Computed values

According to HSE06 hybrid DFT, magnesium on a lattice site paired with oxygen on a lattice site (Mg_{C}–O_{C}) in cubic diamond (carbon) (charge -1, spin 1/2, about Cs symmetry, nucleus: C with 4 C at 1.48 to 1.55 Å, 1.48 Å from the atom with the most spin, mean of 2 alike) has a ¹³C Fermi contact term a of -27.0 MHz, a b(¹³C) (where A∥ = a + 2b) of 1.28 MHz, a spin-up minus spin-down electron count in the atom's Voronoi cell of -0.001 electrons, a PAW-sphere s spin population of the atom of -0.004 electrons and an integrated p spin density inside the atomic PAW sphere of -0.016 electrons.